LiTlSnS2 (C2/m) | r2SCAN+rVV10 | me*: 0.44 m₀
C10H7Br3N2O (P-1) | r2SCAN+rVV10 | me*: 4.60 m₀